Simulation summary

According to r²SCAN+rVV10, CaSc2Te4 (Imma, no. 74) has a hole mass (along b) of 0.39 m_e, a hole mass (along c) of 0.52 m_e and a hole mass (along a) of 0.60 m_e.

At the r²SCAN+rVV10 level, PtO2(O2) (C2/m) shows a hole density of states mass of 16 m_e, an effective density of valence states at 300 K of 1.6e+21 per cm³ and a distance to the next valence band of its spin of 0.19 eV.

At the r²SCAN level, Ni5Zn (Cmmm, no. 65) shows an electrons per atom (filled shells, Ni 3d) of 8.9, a band centre from the Fermi level (filled shells, Ni 3d) of -2.07 eV, an electrons per atom (filled shells, Zn 3d) of 10 and a band centre from the Fermi level (filled shells, Zn 3d) of -7.35 eV.

At the r²SCAN+rVV10 level, NaBa3NbS6 (R-3c) shows an energy above hull of 0.0 meV/atom, a cohesive energy of 4.96 eV/atom and a density of 4.16 g/cm³.